Computed values

| Crystal | Functional | Remark | Reaction energy E$_{rxn}$, non-interacting separate adsorbates [eV] |
|---|---|---|---|
| the reaction CH3C(C)N* → CH3CC* + N* on Mo(321) | RPBE//rev-vdW-DF2 | not checked against measurements | -0.64 |